First-principles data

At the r²SCAN level, rhombohedral Ta4GaTeSe3S4 [No. 160] shows a density of 7.445 g/cm³, an avg. NN distance rNN of 2.419 angstrom, an a-axis lattice constant of 7.365 angstrom, a lattice parameter c of 18.32 angstrom, a mean shortest distance from Te to any other atom of 2.553 angstrom and a mean shortest distance from Se to any other atom of 2.410 angstrom. At the r²SCAN level, monoclinic Hg8Zn4Se6TeS5 [No. 8] shows a density of 6.935 g/cm³, an avg. NN distance rNN of 2.520 angstrom, an a-axis lattice constant of 42.31 angstrom, a b lattice parameter of 4.180 angstrom, a lattice parameter c of 7.220 angstrom and a β (conventional cell) of 99.76 degrees.